Computed values

β-Si3N4(0001) with 6.0 OH and 6.0 NH per nm², reaction O-H* + InMe3 → O-InMe2* + CH4 (first ligand exchange), 1.50 nm² cell
functional: r2SCAN+rVV10
remark: this method missed its lab check on barriers
activation energy from the adsorbed state: 0.60 eV
transition-state energy relative to the separated reactants: -0.21 eV
back-reaction barrier from the surface-bound products: 1.54 eV
effective activation barrier E_eff (maximum height of any state above any preceding state, desorption included): 0.60 eV

otherwise clean AlN(10-10) surface, reaction NH2* + H* → NH* + H2(g) (elimination from an adsorbed fragment; the group's H leaves with the other site's H) at two bonded surface atoms (Al-NH2 and N-H), A = 1.23 nm² per surface cell
functional: RPBE//r2SCAN+rVV10
remark: not checked against measurements; a structure isn't fully relaxed; the surface rearranged as it relaxed
activation energy relative to the initial point of the path: 5.35 eV

Si0.5Ge0.5(100)-2×1 with one H saturating the dangling bond of each dimer atom, etch step (*Ge)(*GeH)(*Si)Si(OH) + H2O(g) + H2O(g) → (*Ge)(*Si)Si(OH)2 + *GeH2 + H2O(g) (H2O breaking the Si-Ge dimer bond, with a second H2O as the proton's relay), scission of the 2.46 Å bond at the Si center initially coordinated by one O (1.66 Å), one Si (2.36 Å) and two Ge (2.40, 2.46 Å), 1.22 nm² cell
functional: r2SCAN+rVV10
remark: this method missed its lab check on barriers; one random arrangement of the alloy; the saddle may be that of another motion
activation energy from the adsorbed state: 0.95 eV
transition-state energy relative to the separated reactants: 0.02 eV
energy barrier for the back reaction from the adsorbed product complex: 1.31 eV

otherwise clean GaAs(110), strained by −1.5% in its plane, reaction CH3* + H* → CH4(g) (recombinative desorption) at two bonded surface atoms (Ga-CH3 and As-H), 1.31 nm² cell
functional: rev-vdW-DF2//r2SCAN+rVV10
remark: r2SCAN+rVV10 missed its lab check on barriers; a higher saddle may lie on the way
activation energy: 1.42 eV
reverse barrier height with respect to the products in their adsorbed state: 1.89 eV

Ge(111):H (1 H per top Ge), etch step (*Ge)SiI3 → *GeI + SiI2(g) (SiI2 leaving), simulation cell of 1.25 nm²
functional: rev-vdW-DF2//r2SCAN+rVV10
remark: r2SCAN+rVV10 missed its lab check on barriers
activation energy: 1.20 eV
energy barrier for the back reaction from the adsorbed product complex: 0.36 eV
ΔE_overall (maximum of later-state minus earlier-state energy, incl. desorption): 1.55 eV

MgCl2(10-14), ligand transfer Cl* + Htfac → tfac* + HCl (tfac = trifluoroacetylacetonate), which hands tfac to a top Mg atom (originally bonded to 5 Cl), surface area of 1.56 nm² per cell
functional: r2SCAN+rVV10
remark: this method missed its lab check on barriers; a higher saddle may lie on the way; a lower path may exist; the saddle may be that of another motion
activation energy from the adsorbed state: 1.35 eV
transition-state energy relative to the separated reactants: 0.27 eV
energy barrier of the back reaction from the adsorbed products: 0.13 eV

α-cristobalite SiO2(101) with 4.9 single silanols per nm², reaction O-H* + Ge(OMe)4 → O-Ge(OMe)3* + MeOH (first ligand exchange), 1.63 nm² cell
functional: HSE06-D3(BJ)//r2SCAN+rVV10 with a ωB97M-V cluster correction
remark: r2SCAN+rVV10 missed its lab check on barriers
activation energy from the adsorbed state: 0.96 eV
transition-state energy relative to the separated reactants: -0.24 eV
back-reaction barrier from the surface-bound products: 1.17 eV

hydroxylated cubic bixbyite In2O3(111) with 3.4 bridging OH groups per nm², reaction OH* + NH3 → NH2* + H2O (surface group's replacement), A = 1.78 nm² per surface cell
functional: HSE06-D3(BJ)//r2SCAN+rVV10
remark: not checked against measurements; the barrier may be largely the molecule's release from another site
activation energy from the adsorbed state: 0.97 eV
transition-state energy relative to the separated reactants: -0.13 eV
reverse barrier height with respect to the products in their adsorbed state: 0.41 eV
ΔE‡_overall, largest rise from any state to a subsequent one, desorption step included: 1.32 eV

otherwise H-covered diamond(110), reaction CH3* → CH2* + H* (decomposition of an adsorbed fragment; the group's H moves to a surface C atom that is bonded to its site) at two bonded surface atoms (C-CH3 and bare C), 1.07 nm² cell
functional: r2SCAN+rVV10
remark: this method missed its lab check on barriers
activation energy: 1.70 eV
barrier ΔE‡ to the back reaction: 1.71 eV

H:Si(100)-2×1 with both atoms of every dimer singly terminated, reaction Si-H* + TaF5 → Si-TaF4* + HF (ligand exchange on a hydrogen-ended surface), in-plane supercell area of 1.18 nm²
functional: r2SCAN+rVV10
remark: not checked against measurements
activation energy from the adsorbed state: 1.68 eV
transition-state energy relative to the separated reactants: 1.07 eV
back-reaction barrier from the surface-bound products: 0.26 eV
effective activation barrier E_eff (maximum height of any state above any preceding state, desorption included): 1.78 eV

bare monoclinic ZrO2(-111), reaction Zr(NMe2)4 → Zr(NMe2)3* + NMe2* (dissociative adsorption), in-plane supercell area of 1.33 nm²
functional: rev-vdW-DF2//r2SCAN+rVV10
remark: r2SCAN+rVV10 missed its lab check on barriers; a higher saddle may lie on the way; a lower path may exist; other bonds change too; the saddle covers only a later part of the step
activation energy from the adsorbed state: 0.99 eV
transition-state energy relative to the separated reactants: -2.19 eV

LiF(100), ligand transfer F* + GaCl3 → Cl* + GaFCl2, which hands Cl to a top Li atom (originally bonded to 5 F), 1.18 nm² cell
functional: HSE06-D3(BJ)//r2SCAN+rVV10
remark: r2SCAN+rVV10 missed its lab check on barriers; no saddle was found; the product has a lower form
activation energy from the adsorbed state: 3.75 eV

YF3(010), ligand transfer F* + Si(CH3)4 → CH3* + SiF(CH3)3, which hands CH3 to a top Y atom (originally bonded to 8 F), surface area of 1.66 nm² per cell
functional: r2SCAN+rVV10
remark: this method missed its lab check on barriers
activation energy from the adsorbed state: 2.25 eV
transition-state energy relative to the separated reactants: 1.81 eV
energy barrier of the back reaction from the adsorbed products: 1.31 eV
max_(i<j) (Ej − Ei) along the reaction path, including desorption: 2.25 eV

clean InAs(110) slab, etch step *AsH2 + *AsH → *As + AsH3(g) (AsH3 forming from AsH2 and a neighbouring AsH; once the site has reacted with 3 HBr), surface area of 1.57 nm² per cell
functional: RPBE//r2SCAN+rVV10
remark: not checked against measurements; a higher saddle may lie on the way; the initial surface may have a lower form
activation energy: 1.28 eV
energy barrier of the back reaction from the adsorbed products: 0.59 eV

H-covered InN(0001) surface, reaction Al(CH3)3(g) + H* → Al(CH3)2* + CH4(g) (exchange with a surface group; the molecule's C atom bonds to the surface group's H atom, and the rest of the molecule stays on the surface) at a surface In atom, H on 3 of every 4 surface atoms, 1.30 nm² slab cell
functional: rev-vdW-DF2//r2SCAN+rVV10
remark: not checked against measurements; a carrier lies partly on the slab's underside; the barrier may be largely the molecule's release from another site
activation energy from the adsorbed state: 1.00 eV
transition-state energy relative to the separated reactants: 0.02 eV

clean (10-10) surface of GaN strained in-plane by +1.5%, reaction NH3(g) → NH2* + H* (dissociative adsorption; NH2 goes to the Ga atom and H to the N atom) at two bonded surface atoms (bare Ga and bare N), A = 1.35 nm² per surface cell
functional: rev-vdW-DF2//r2SCAN+rVV10
remark: r2SCAN+rVV10 missed its lab check on barriers
activation energy from the adsorbed state: 0.79 eV
transition-state energy relative to the separated reactants: -0.67 eV
ΔE‡_rev: 1.07 eV

(0001) surface of α-Al2O3, hydroxylated with 15.3 bridging OH per nm², reaction O-H* + Ti(OEt)4 → O-Ti(OEt)3* + EtOH (first ligand exchange), in-plane supercell area of 1.37 nm²
functional: RPBE//r2SCAN+rVV10
remark: r2SCAN+rVV10 missed its lab check on barriers
activation energy from the adsorbed state: 0.79 eV
transition-state energy relative to the separated reactants: 1.27 eV
back-reaction barrier from the surface-bound products: 0.58 eV
effective activation barrier E_eff (maximum height of any state above any preceding state, desorption included): 1.27 eV

InGaZnO4 in the amorphous state, reaction Zn-O + NH3 → Zn-NH2 + H-O of one molecule with one Zn-O bond, at one 1.95 Å bond picked for a low transition state and for a low product, with the attacked Zn bonded to 4 O, and the leaving O to 2 Zn, 1 Ga and 1 In at angles of 90°, 104° and 157° to the bond
functional: rev-vdW-DF2 on r2SCAN+rVV10 geometries
remark: barely checked against measurements; a learned potential made the glass; other bonds change too; probably about 0.2 eV too low, to judge by coupled cluster on molecules; the search is unsure in glasses with a metal; includes the molecule's move from another atom, where it may react more easily; the attacked bond doesn't fully break; a higher saddle may lie on the way
barrier height from the molecule's lowest-energy configuration adjacent to the bond: 0.80 eV

pristine Cu(100) surface, reaction WCl5 → WCl4* + Cl* (dissociative adsorption), A = 1.01 nm² per surface cell
functional: RPBE//r2SCAN+rVV10
remark: r2SCAN+rVV10 missed its lab check on barriers
activation energy from the adsorbed state: 0.22 eV
transition-state energy relative to the separated reactants: -0.46 eV
ΔE‡_rev: 0.14 eV

H-covered diamond (110) surface, reaction Cl(g) + H* → HCl(g) (abstraction by a radical) at a surface C atom, A = 1.07 nm² per surface cell
functional: RPBE//r2SCAN+rVV10
remark: r2SCAN+rVV10 missed its lab check on barriers; no saddle was found; the surface has already gained unpaired spins
activation energy from the adsorbed state: 0.63 eV

monolayer MoS2, with one top S in 16 missing, reaction WF6 → WF5* + F* (dissociative adsorption), A = 1.40 nm² per surface cell
functional: rev-vdW-DF2//r2SCAN+rVV10
remark: r2SCAN+rVV10 missed its lab check on barriers; the saddle covers only part of the step
activation energy from the adsorbed state: 1.37 eV
transition-state energy relative to the separated reactants: 1.10 eV
ΔE‡_rev: 0.45 eV
ΔE‡_overall, largest rise from any state to a subsequent one: 1.37 eV

hydroxylated β-Ga2O3(010), with 5.8 terminal OH and 5.8 bridging OH per nm², reaction O-InCl2* + H2O → O-InCl(OH)* + HCl (co-reactant's ligand exchange; following O-H* + InCl3 → O-InCl2* + HCl; the grafted In is bonded to one O and two OH of the surface), 1.37 nm² cell
functional: ωB97M-V//r2SCAN+rVV10
remark: r2SCAN+rVV10 missed its lab check on barriers; the barrier may be largely the molecule's release from another site
activation energy from the adsorbed state: 1.20 eV
transition-state energy relative to the separated reactants: 0.37 eV
reverse barrier height with respect to the products in their adsorbed state: 0.19 eV
ΔE‡_overall, largest rise from any state to a subsequent one, desorption step included: 1.24 eV

bare (001) face of tetragonal-phase SrTiO3, terminated by a SrO plane, etch step CCl4(g) → CCl3 (on 1 Sr) + Cl (on 2 Sr), where the CCl3 is held only through its Cl, with no bond from its C to the surface (CCl4 breaking its C-Cl bond), surface area of 1.21 nm² per cell
functional: rev-vdW-DF2//r2SCAN+rVV10
remark: not checked against measurements; a structure isn't fully relaxed; the path was followed in a higher electronic state
activation energy from the adsorbed state: 1.07 eV
transition-state energy relative to the separated reactants: 0.42 eV
activation barrier in the reverse direction: -0.08 eV
max_(i<j) (Ej − Ei) along the reaction path: 1.15 eV

HfAl2O5 in the amorphous state, reaction Al-O + H2 → Al-H + H-O of one molecule with one Al-O bond, local geometry of one bond selected for a low transition state: length 1.8 Å, Al–O–Al angles involving it 120° and 131°, 4 O nearest neighbours at the attacked Al, 3 Al at the leaving O
functional: PBE0-D3(BJ) on r2SCAN+rVV10 geometries
remark: barely checked against measurements; a learned potential made the glass; other bonds change too; probably about 0.2 eV too low, to judge by coupled cluster on molecules; the search is unsure in glasses with a metal
barrier height from the molecule's lowest-energy configuration adjacent to the bond: 0.20 eV

clean (110) facet of GaP, etch step *GaCl + Cl2(g) → *GaCl-Cl + Cl (on 1 P), where Cl is shared with Ga (Cl2 splitting its Cl-Cl bond; once the site has reacted with 1 Cl2), simulation cell of 1.25 nm²
functional: rev-vdW-DF2//r2SCAN+rVV10
remark: not checked against measurements; a barrierless path may exist; a higher saddle may lie on the way; a lower path may exist; the molecule first splits at other atoms; the saddle covers only a later part of the step
barrier height above the first point on the reaction path: 0.80 eV
transition-state energy relative to the separated reactants: -1.92 eV

hydroxylated HfO2 (monoclinic) (-111), 2.3 terminal + 2.3 bridging OH/nm^2, reaction O-H* + VOCl3 → O-VOCl2* + HCl (first ligand exchange), A = 1.31 nm² per surface cell
functional: RPBE//r2SCAN+rVV10
remark: r2SCAN+rVV10 missed its lab check on barriers; a lower path may exist; the products lie above the transition state; the saddle covers only part of the step; the saddle may be that of another motion
activation energy relative to the initial point of the path: -0.07 eV
transition-state energy relative to the separated reactants: -0.04 eV

MgF2(110), ligand transfer F* + HCOOH → HCOO* + HF, which hands HCOO to a top Mg atom (originally bonded to 5 F), 1.58 nm² cell
functional: RPBE//r2SCAN+rVV10
remark: r2SCAN+rVV10 missed its lab check on barriers; a lower path may exist
activation energy from the adsorbed state: 1.42 eV
transition-state energy relative to the separated reactants: 0.54 eV
energy barrier of the back reaction from the adsorbed products: 1.17 eV
max_(i<j) (Ej − Ei) along the reaction path, including desorption: 1.42 eV

Hf2Si2O5N2 in the amorphous state, reaction Si-O + HBr → Si-Br + H-O of one molecule with one Si-O bond, at the bond with the lowest-energy activated complex found
functional: PBE0-D3(BJ) on r2SCAN+rVV10 geometries
remark: barely checked against measurements; a learned potential made the glass; probably about 0.2 eV too low, to judge by coupled cluster on molecules; the search is unsure in glasses with a metal; the molecule may have easier ways to react; the attacked bond doesn't fully break; includes the molecule's move from another atom, where it may react more easily
barrier height from the molecule's lowest-energy configuration adjacent to the bond: 0.38 eV

θ-TaN(0001), with a full layer of NH in the places of the next N, reaction N-H* + Ta(NtBu)(NEtMe)3 → N-Ta(NtBu)(NEtMe)2* + HNEtMe (first ligand exchange), A = 0.89 nm² per surface cell
functional: RPBE//r2SCAN+rVV10
remark: r2SCAN+rVV10 missed its lab check on barriers; a higher saddle may lie on the way; crowded by its periodic images; its electronic state is in doubt
activation energy from the adsorbed state: 2.74 eV
transition-state energy relative to the separated reactants: 3.60 eV
reverse barrier height with respect to the products in their adsorbed state: 0.27 eV

otherwise H-covered Ge(001) with a (2×1) reconstruction, reaction H* + Br* → HBr(g) (recombinative desorption) at the two atoms of one dimer (Ge-H and Sn-Br), A = 2.56 nm² per surface cell
functional: rev-vdW-DF2//r2SCAN+rVV10
remark: r2SCAN+rVV10 missed its lab check on barriers; no saddle was found
activation energy: 1.74 eV